DFT results

When the aqueous conversion of [Mg(C2H4O7P2)(H2O)4]²⁻ (octahedral, singlet, ligand bound by 2 phosphoryl O, protonated at alcohol O) to [Mg(C2H5O7P2)(OH)(H2O)]²⁻ (tetrahedral, singlet, ligand bound by 2 phosphoryl O, protonated at alcohol O and phosphoryl O) (balanced by liquid water; ligand, in any protonation state: 1-hydroxyethane-1,1-diphosphonate) is calculated with r2SCAN-D4/SMD//B3LYP-D4 with no outer waters (remark: not checked against measurements), the standard Gibbs free energy change at 25 °C is 31.7 kJ mol⁻¹.
When m-phase Hf₀.₅Zr₀.₅O₂ (P21/c) with a titanium content of 6.25% of all cations (epitaxial constraint: polar phase (111), biaxial strain +2%, orientation of lowest energy for this phase, 1 SQS, Hf₁₅Zr₁₅Ti₂O₆₄) is calculated with r2SCAN+rVV10, the volume per cation is 33.23 Å3 and the mean biaxial stress (tension positive) is -2.0 GPa.